{"compound": "(11-20) rhombohedral Na3LuCl6 surface", "space_group": "R-3, No. 148", "system": "14.0 Å thick film", "method": "PBEsol", "E_vac − E_VBM [eV]": 7.07}
{"compound": "(110) monoclinic Sr2Zr3O8 surface", "space_group": "C2/m, No. 12", "system": "16.9 Å thick film", "method": "PBEsol", "E_vac − E_VBM [eV]": 5.65}
{"compound": "(100) double perovskite strontium copper tungstate surface", "system": "10.7 Å thick film", "method": "HSE06", "E_vac − E_VBM [eV]": 6.42}
{"compound": "InGa2Al3P6", "space_group": "C2", "system": "(100) surface, 11.7 Å film", "method": "r2SCAN+D4", "E_vac − E_VBM [eV]": 5.84}
{"compound": "rhombohedral tin(IV) selenide", "space_group": "R-3m, No. 166", "system": "freestanding sheet, number of layers: 3", "method": "MS-PBEl", "E_vac − E_VBM [eV]": 6.06}
{"compound": "As", "space_group": "P-3m1", "system": "sheet, 2 layers", "method": "rVV10", "E_vac − E_VBM [eV]": 5.08}
{"compound": "AuHS", "space_group": "Aem2", "system": "sheet, 1 layer", "method": "r²SCAN", "E_vac − E_VBM [eV]": 4.97}
{"compound": "hexagonal ordered In0.5Ga0.5S", "space_group": "P6_3mc, No. 186", "system": "freestanding sheet, number of layers: 2", "method": "rev-vdW-DF2", "remark": "doubtful", "E_vac − E_VBM [eV]": 6.55}
{"compound": "(001) monoclinic Tl2ReCl2Br4 surface", "space_group": "C2/m, No. 12", "system": "11.8 Å thick film", "method": "PBEsol", "remark": "not the ground state", "E_vac − E_VBM [eV]": 5.43}
{"compound": "K4CdBi2", "space_group": "R-3m", "system": "(11-20) surface, 12.2 Å film", "method": "r²SCAN", "E_vac − E_VBM [eV]": 3.08}
{"compound": "(001) monoclinic ordered Ga0.5Al0.5P surface", "space_group": "P2_1/m, No. 11", "system": "12.9 Å thick film", "method": "HISS", "E_vac − E_VBM [eV]": 5.62}
{"compound": "RbNiBr3", "space_group": "P63/mmc", "system": "(11-20) surface, 14.5 Å film", "method": "r²SCAN", "remark": "not the ground state", "E_vac − E_VBM [eV]": 6.06}
{"compound": "ordered W0.5Mo0.5TeS0.5Se0.5", "system": "freestanding sheet", "method": "PBEsol", "remark": "doubtful", "E_vac − E_VBM [eV]": 5.11}
{"compound": "monoclinic In2SSe2", "space_group": "C2/m, No. 12", "system": "freestanding sheet, 1-layer", "method": "TM", "E_vac − E_VBM [eV]": 6.22}
{"compound": "(110) tetragonal ordered GaP0.5Sb0.5 surface", "space_group": "I-42d, No. 122", "system": "16.3 Å thick film", "method": "r2SCAN+D3(BJ)", "E_vac − E_VBM [eV]": 5.08}
{"compound": "(100) tetragonal Zr2TiO6 surface", "space_group": "P4_2/mnm, No. 136", "system": "4.8 Å thick film", "method": "HSE06", "E_vac − E_VBM [eV]": 8.79}
{"compound": "orthorhombic PbSnTe2", "space_group": "Amm2, No. 38", "system": "freestanding sheet, number of layers: 3", "method": "LDA", "remark": "doubtful", "E_vac − E_VBM [eV]": 3.86}
{"compound": "Y3Sc2InN6", "space_group": "C2/m", "system": "(100) surface, 15.0 Å film", "method": "HSE12", "E_vac − E_VBM [eV]": 3.68}
{"compound": "(110) orthorhombic copper(II) molybdate surface", "space_group": "Cmcm, No. 63", "system": "14.4 Å thick film", "method": "HISS", "E_vac − E_VBM [eV]": 6.69}
{"compound": "(100) orthorhombic Ga5N2P2As surface", "space_group": "Imm2, No. 44", "system": "3.6 Å thick film", "method": "PBEsol", "E_vac − E_VBM [eV]": 4.63}
{"compound": "CdZnSe2", "space_group": "Pmn21", "system": "(100) surface, 4.1 Å film", "method": "r²SCAN", "E_vac − E_VBM [eV]": 6.20}
{"compound": "(010) orthorhombic Cs2CaClI3 surface", "space_group": "Immm, No. 71", "system": "12.1 Å thick film", "method": "r²SCAN", "E_vac − E_VBM [eV]": 5.81}
{"compound": "ZrSnSSe3", "space_group": "Pm", "system": "sheet, 1 layer", "method": "HSE06+D3", "remark": "doubtful", "E_vac − E_VBM [eV]": 6.51}
{"compound": "trigonal ordered HfS1.5Se0.5", "space_group": "P-3m1, No. 164", "system": "freestanding sheet, number of layers: 2", "method": "vdW-DF3-opt2", "E_vac − E_VBM [eV]": 6.28}
{"compound": "(100) orthorhombic ordered Cd0.6Zn0.4S0.4Te0.6 surface", "space_group": "Imm2, No. 44", "system": "8.6 Å thick film", "method": "r²SCAN", "E_vac − E_VBM [eV]": 5.38}
{"compound": "PbGe2Br6", "space_group": "C2/m", "system": "sheet, 3 layers", "method": "mBEEF", "E_vac − E_VBM [eV]": 7.03}
{"compound": "(100) orthorhombic ordered Si1.5Ge0.5C surface", "space_group": "Pmn2_1, No. 31", "system": "9.3 Å thick film", "method": "vdW-DF3-opt2", "E_vac − E_VBM [eV]": 5.10}
{"compound": "CaV2O6", "space_group": "C2/c", "system": "(001) surface, 11.1 Å film", "method": "PBEsol", "E_vac − E_VBM [eV]": 6.83}
{"compound": "(100) orthorhombic ordered Si0.5Ge0.25Sn0.25 surface", "space_group": "Ama2, No. 40", "system": "H-terminated 12.1 Å slab", "method": "sX-LDA", "E_vac − E_VBM [eV]": 4.68}
{"compound": "Sb2STe2", "system": "freestanding sheet", "method": "PBEsol", "remark": "doubtful", "E_vac − E_VBM [eV]": 5.22}
{"compound": "Na4LiI5", "space_group": "Immm", "system": "(100) surface, 8.9 Å film", "method": "r2SCAN+D4", "E_vac − E_VBM [eV]": 5.95}
{"compound": "orthorhombic ordered InSe0.5S0.5", "space_group": "Pmn2_1, No. 31", "system": "freestanding sheet, number of layers: 2", "method": "TASK", "E_vac − E_VBM [eV]": 6.16}